Simulation summary

RPBE gives Mn_2 on clean NiAl(110) (most favorable adsorption geometry found, cluster unreacted with the surface) (remark: the same calculation in r2SCAN+rVV10 missed its lab check) an Eb/n relative to isolated adatoms (positive = attractive) of 0.02 eV, an energy to remove one atom from the cluster as an isolated adatom of 0.03 eV and a mean adsorption energy per atom relative to free atoms (positive = exothermic) of 2.33 eV.
r2SCAN+rVV10 gives Zn_6 on bare Si(100)-p(2×2) featuring buckled surface dimers, no passivation (most favorable adsorption geometry found, cluster unreacted with the surface) (remark: this method missed its lab check) an Eb/n relative to isolated adatoms (positive = attractive) of 0.28 eV, an energy to remove one atom from the cluster as an isolated adatom of 0.32 eV, an energy per atom relative to the bulk metal of -0.10 eV, a mean adsorption energy per atom relative to free atoms (positive = exothermic) of 1.79 eV, a splitting energy into 4-atom + 2-atom adsorbed clusters of 0.59 eV and a splitting energy into 3-atom + 3-atom adsorbed clusters of 0.94 eV.